First-principles data

Calculations on Ti4Cu5Ag7 (space group P-43m) with r²SCAN (remark: doubtful: the cell and its end members may not have kept one structure) yield an energy of mixing from TiCu3 and TiAg3 in the Fm-3m structure of 77.75 meV/atom.
With r²SCAN, we obtain for Ti4Cu9Ag3 (space group Pm-3m) (remark: doubtful: the cell and its end members may not have kept one structure) an energy of mixing from TiCu3 and TiAg3 in the Fm-3m structure of 15.76 meV/atom.